Computed values

| compound | symmetry | case | functional | result |
|---|---|---|---|---|
| KNaH2 | P4/mmm | (110) surface, 10.3 Å film | HSE06 hybrid DFT | calculated smallest valence-to-conduction band gap at the same k-point 3.905 eV |
| orthorhombic CdP$_2$ | Pna2$_1$ | neutral interstitial lithium atom (Li$_{\mathrm{i}}$), 24-atom cell, P-rich | GGA-PBEsol | formation enthalpy 0.11 eV |